Calculated properties

amorphous SiO2 with a surface OH concentration of 4.1 × 10¹⁴ cm⁻², etch step (*O)SiF3 + HF(g) → *OH + SiF4(g) (HF breaking the last Si-O back bond; once the site has reacted with 2 HF), at a site where one Si atom starts bonded to F at 1.56, F at 1.57, F at 1.57, O at 1.60 Å, 1.45 nm² cell
functional: r2SCAN+rVV10
remark: not checked against measurements; one patch of a glass that a learned potential made; one site of one small amorphous model; the surface is metastable, as it has a lower form
adsorption energy before reaction (negative if bound): -0.55 eV
reaction energy (from the separated reactants to the separated products): -0.02 eV
reaction energy (from the separated reactants to the separated products, at the best site found): -0.21 eV
reaction energy (from the separated reactants to the adsorbed products, before desorption): -0.43 eV

Si(100)-(2×1), with one Br on each dimer atom, etch step (*Si)2(*SiBr)SiBr + H(g) → Si-H-Si, with the radical bridging the two atoms whose bond has parted (H• breaking the Si-Si dimer bond), 1.18 nm² cell
functional: rev-vdW-DF2//r2SCAN+rVV10
remark: not checked against measurements
adsorption energy before reaction (negative if bound): -0.08 eV

Cl-terminated Si(001)-(2×1), reaction SiCl2(g) + Cl* → SiCl3* (insertion in a surface bond) at a surface Ge atom next to Ge, 2.36 nm² cell
functional: ωB97M-V//r2SCAN+rVV10 with a CCSD(T) cluster correction
remark: not checked against measurements
adsorption energy before reaction (negative if bound): -0.31 eV
reaction energy (from the separated reactants to the product): -2.04 eV

Ge(100) (2×1) surface with two H per dimer, one on each dimer atom, reaction Ge-H* + WF6 → Ge-WF5* + HF (ligand exchange on a hydrogen-ended surface), 1.28 nm² cell
functional: RPBE//r2SCAN+rVV10
remark: not checked against measurements
adsorption energy before reaction (negative if bound): 0.20 eV
reaction energy (from the separated reactants to the separated products): 1.29 eV
reaction energy (from the separated reactants to the adsorbed products, before desorption): 1.43 eV
desorption energy of the gaseous product: -0.14 eV